We ran r²SCAN+rVV10 on hexagonal GaS and found that its effective hole mass parallel to the ab plane is 2.5 m_e and its c-axis hole effective mass is 0.21 m_e. We ran r²SCAN+U on Cd₂NiPaO₆ (C2/m) and found that its hole effective mass at 5° from the normal to the bc plane is 0.50 m_e, its m* of holes at 5° from the c-axis is 3.0 m_e and its effective hole mass parallel to b is 3.2 m_e. When Tl₃NpCl₆ (P2₁/c) is calculated with r²SCAN+rVV10, the effective hole mass parallel to b is 16 m_e and the a-axis hole effective mass is 19 m_e. When Cs₃Na₂NpCl₉ (P3̄m1) is calculated with r²SCAN+rVV10, the effective hole mass parallel to the ab plane is 2.5 m_e.